Calculated properties

Calculations on the gas-phase ion-pair formation e⁻ + AlH(iBu) → AlH⁻ + iBu⁺ (rearranged) + e⁻ with ωB97M-V//ωB97X-D3(BJ) (remark: not checked against measurements) yield a reaction threshold energy from thermochemistry at 0 K of 7.96 eV.

With B2GP-PLYP-D3(BJ)//ωB97X-D3(BJ), we obtain for the gas-phase dissociative electron attachment e⁻ + NiCp(allyl) → Ni(allyl) + Cp⁻ (remark: not checked against measurements) a reaction threshold energy from thermochemistry at 0 K of 2.49 eV.